DFT results

compound & space group & case & functional & result \\
\hline
tetragonal Ag1 As1 O4 Zn1 & I$\bar{4}$ & (100) facet, 5.0 Å thick film & DFT-LDA & electron affinity χ 4.59 eV \\
CoNi2InSb & P-6m2 & (11-20) surface, 6.2 Å film & optB88-vdW & vacuum work function 4.44 eV \\